Q: What does HSE06 give for substitutional Rh on the Hf site (Rh_Hf) in HZO (Pc, no. 7) (polar orthorhombic phase, Hf and Zr in alternate (001) planes, charge +1, spin 1, about C1 symmetry, nucleus: Zr with 7 O at 2.06 to 2.28 Å, 3.64 Å from the atom with the most spin) (remark: hardly checked against measurements for such a metal; the isotropic part is numerically unsure by about 3 MHz; the isotropic part lacks core polarization)?
A: The smallest-magnitude principal value of the ⁹¹Zr hyperfine tensor is -3.76 MHz, the ⁹¹Zr hyperfine interaction tensor eigenvalue of second-largest magnitude is -3.98 MHz and the A(⁹¹Zr) principal value (largest in magnitude) is -6.87 MHz.